## bct Si in I4/mmm, tetragonal
r²SCAN results
Voigt–Reuss–Hill shear modulus: 50.67 GPa
polycrystalline Young's modulus (Hill): 127.7 GPa
C11: 152.0 GPa
C12: 59.10 GPa
C13: 44.70 GPa
C33: 199.9 GPa
observed: Si (Fd-3m): shear modulus 64 GPa (300 K); Si (diamond cubic, Fd-3m): Young's modulus 179 GPa (298 K)

## Ti3NbN4 in P4/mmm
PBE results
electronic density of states near the Fermi level (within about 0.2 eV): 0.428 states/eV per atom

## TiMoC(100) surface in I-4m2, tetragonal, 4.3 Å thick film
PBE results
mean nearest-neighbour distance: 2.062 Å
separation of the film's two opposite outermost atomic planes: 2.582 Å
shortest interatomic contact: 2.011 Å

## PbBi2Te4, two-dimensional crystal
PBEsol results
IP: 5.40 eV

## TiO2(B) in C2/m
LDA results
formation energy from the elements: -3.40 eV atom⁻¹
observed: TiO2 (phase not stated): formation enthalpy -912 kJ/mol (298 K)

## Mg2AgSn2 in I41/amd, (001) surface, 10.5 Å film
PBEsol results
mean nearest-neighbour distance: 2.798 Å
separation of the film's two opposite outermost atomic planes: 8.440 Å
shortest interatomic contact: 2.747 Å

## ordered GeS0.5Se0.5 in P21/m, monoclinic, two-dimensional crystal, 3 ML
WC results
effective mass of electrons: 0.32 m_e

## AlB2-type ZrB2 in P6/mmm, (11-20) surface, 6.3 Å film
r²SCAN results
vacuum work function: 3.95 eV
observed: ZrB2 (P6/mmm): work function 3.6 eV (thermionic emission)

## beta-Ga2O3(100) surface in C2/m, monoclinic, 12.1 Å thick film
r²SCAN results
remark: doubtful: it includes the strain energy of another functional's geometry
surface energy σ: 0.73 J m⁻²

## orthorhombic NiGe(010) surface in Pnma, orthorhombic, 3.4 Å thick film
LDA results
surface energy σ: 1.60 J m⁻²

## In4PAs3 in Amm2, neutral In vacancy (next to 4 As), 32-atom cell, from the pure elements
r²SCAN results
remark: doubtful: it includes the strain energy of another functional's geometry
energy of formation: 3.75 eV

## FeCoB2(010) surface in Pmc21, orthorhombic, 3.9 Å thick film
PBEsol results
surface energy σ: 3.31 J m⁻²